Computed values

According to r²SCAN, the (101) surface plane of ZrMgN2 in No. 141 (thickness t = 8.0 Å) has a nearest-neighbor distance averaged over all atoms of 2.108 Å, a film thickness (nucleus to nucleus) of 6.755 Å and a shortest interatomic contact of 2.053 Å.
At the r²SCAN level, the (101) surface plane of AuZr4As in No. 124 (thickness t = 6.3 Å) shows a nearest-neighbor distance averaged over all atoms of 2.745 Å, a film thickness (nucleus to nucleus) of 4.772 Å and a shortest interatomic contact of 2.649 Å.
At the r²SCAN level, the (10-10) surface plane of SnPbS2 in No. 164 (thickness t = 8.3 Å) shows a nearest-neighbor distance averaged over all atoms of 2.659 Å, a film thickness (nucleus to nucleus) of 6.903 Å and a shortest interatomic contact of 2.559 Å.
According to HSE, the (11-20) surface plane of KBS2 in No. 167 (thickness t = 7.8 Å) has a nearest-neighbor distance averaged over all atoms of 2.113 Å, a film thickness (nucleus to nucleus) of 6.884 Å and a shortest interatomic contact of 1.758 Å.
According to GGA-PBEsol, the (11-20) surface plane of PdIr2Fe in No. 160 (thickness t = 4.0 Å) has a nearest-neighbor distance averaged over all atoms of 2.511 Å, a film thickness (nucleus to nucleus) of 2.748 Å and a shortest interatomic contact of 2.412 Å.
At the r²SCAN level, the (101) surface plane of Ru5TaSi4 in No. 123 (thickness t = 5.7 Å) shows a nearest-neighbor distance averaged over all atoms of 2.422 Å, a film thickness (nucleus to nucleus) of 4.812 Å and a shortest interatomic contact of 2.345 Å.
According to GGA-PBEsol, the (010) surface of TbIr2B2 in Fddd (4.6 Å film) has a nearest-neighbor distance averaged over all atoms of 2.134 Å, a film thickness (nucleus to nucleus) of 3.269 Å and a shortest interatomic contact of 1.956 Å.
According to r²SCAN, the (11-20) surface plane of hexagonal La2O2S (thickness t = 8.0 Å) has a nearest-neighbor distance averaged over all atoms of 2.423 Å, a film thickness (nucleus to nucleus) of 6.199 Å and a shortest interatomic contact of 2.269 Å.